We ran rev-vdW-DF2//r2SCAN+rVV10 on the reaction [C6H6N]* + Mo(NtBu)2(NMe2)2 → NMe2* + [C6H6N]Mo(NtBu)2(NMe2)* (Mo(NtBu)2(NMe2)2 = bis(tert-butylimido)bis(dimethylamido)molybdenum) at a full inhibitor layer of aniline (bound by aniline → C6H6N* + ½ H2; 2.6 per nm²), less one molecule per cell, on Mo(110) (clean surface) (supercell area of 1.54 nm²) (remark: not checked against measurements) and found that its reaction energy before product desorption, relative to the separated reactants is -1.52 eV.

We ran RPBE//rev-vdW-DF2 on the surface reaction CHNH2* → CHNH* + H* on the Si-terminated MnP-type RhSi(011) surface (axes b < a < c) (remark: not checked against measurements) and found that its reaction energy with each species adsorbed separately is -0.03 eV.

When the reaction CH3* + H* → CH2* + H2(g) (elimination from an adsorbed fragment; the group's H leaves with the other site's H, and its C atom bonds to that site) at an atom of a step's edge and the lower terrace's nearest (Si-CH3 and C-H) on otherwise H-terminated 4H-SiC(000-1) with bilayer steps (surface supercell of 2.62 nm²) is calculated with ωB97M-V//r2SCAN+rVV10 with a CCSD(T) cluster correction (remark: not checked against measurements), the overall reaction energy, products separated is 2.64 eV, the ΔE_rxn (adsorbed products, before desorption) is 2.58 eV and the E_des of the gaseous product is 0.06 eV.

When the reaction AlClI2* → AlI2* + Cl* on Al/Co-terminated CoAl(110) is calculated with rev-vdW-DF2 (remark: this method puts whole depositions too far uphill; an adsorbate has partly split; a bond is so stretched that an adsorbate may be little more than its pieces), the reaction energy with each species adsorbed separately is 0.19 eV.